Calculated properties

Task: estimate the DFT-r2SCAN result for the (001) Mg3Ag7Hg2 surface (C2/m, #12).
Answer: surface energy 0.9 J/m²

Q: What does DFT-r2SCAN give for ZrFe5Si3 (P4/mmm, #123)?
A: The shear modulus is 79 GPa and the Young's modulus is 206 GPa.

Task: estimate the DFT-r2SCAN result for MgBe2Se3 (Cc, #9).
Answer: calculated band gap 3.2 eV

Q: What does DFT-r2SCAN give for CeThN2 (R-3m, #166)?
A: The bulk modulus is 138 GPa.